compound  symmetry  case  method  n-type Seebeck coefficient S (10¹⁹ cm⁻³, 600 K, AMSET) [μV K⁻¹]  (S²σ)_max (n-type, T = 600 K, AMSET) [μW/(cm K²)]  peak n-type thermoelectric power factor S²σ at 600 K along the most favorable axis, from AMSET [μW/(cm K²)]  n-type power factor anisotropy at 600 K (AMSET, best-axis peak over worst-axis value at the same doping)  zT_max (n-type, 600 K, assumed κ$_{lat}$)
antiperovskite Ca$_3$BiN  Pm$\bar{3}$m  temperature: 600, bands: hse06, carriers: electrons, doping: 19  AMSET without the carriers' screening of phonons (r²SCAN's bands fitted to HSE06's, with spin-orbit coupling)  -293  9.6  9.6  1.0  0.35